Computed values

## Ba3S2Se (space group P-3m1, trigonal), same cell size and shape as Pb3S2Se
PBEsol results
computed lowest direct band-gap energy E_dir: 1.352 eV

## AgMgRbTe2 (space group I-4m2, tetragonal)
PBEsol results
CBM effective mass: 0.16 m_0

## ordered Rb0.5Na0.5ZnAs (space group P-3m1, trigonal), same cell size and shape as RbNaZn2P2
r²SCANh results
computed E_g: 1.52 eV

## Ti3Pt2PdCu2Al (space group Amm2)
SevenNet-l3i5 (machine-learned potential) results
remark: without LO-TO splitting
top zone-centre optical mode: 324 cm⁻¹